Computed values

## Ge3Se4 (#12), (010) surface, 5.6 Å thick layer
PBEsol+D3(BJ) results
EA: 4.54 eV

## Ge2Si3 (#15), (001) surface, 6.2 Å thick hydrogen-passivated film
WC results
EA: 3.07 eV

## ZnHgBe2S4 (#8), (010) surface, 5.5 Å thick layer
HSEsol results
EA: 3.53 eV

## BaScAuS3 (Cmcm), (110) surface, 3.8 Å film
r2SCAN results
EA: 3.24 eV

## cesium hexafluorobromate(V) (#166), (11-20) surface, 14.4 Å thick layer
PBEsol+D3 results
EA: 4.35 eV

## SnGeSeTe (R3m), (11-20) surface, 10.5 Å film
HSE06@PBE results
EA: 4.01 eV

## Na2KP (#59), (010) surface, 12.8 Å thick layer
vdW-DF3-opt2 results
EA: 2.59 eV

## HgMg2Se3 (#9), (010) surface, 19.1 Å thick layer
PBEsol results
EA: 4.56 eV